DFT results

Rb₂PdSe₂ in Immm was studied in BEEF-vdW, where its V/N equals 31 Å³ per atom.
A neutral Ni vacancy (site 1 of 3) in Y2Ni4GeAs3 in P-4m2 (30-atom cell, from the pure elements) was studied in PET-OMat-S (machine-learned potential), where its formation enthalpy equals 0.7 eV.